Calculated properties

ωB97M-V/SMD//B3LYP-D4 predicts that the second transition state in the aqueous cleavage of the B-N bond of B(NH2)2-NHB(NH2)2 (a cluster model of boron nitride) by H3PO4 (3 further explicit waters, etchant at 1 mol/L, associative path; at this point: H transfer) has a Wiberg bond index (WBI) for the B-N bond to the departing group of 0.80, a charge of the central B in Knizia's intrinsic atomic orbital scheme of 0.80 e and an IAO atomic charge on the departing N atom of -0.82 e.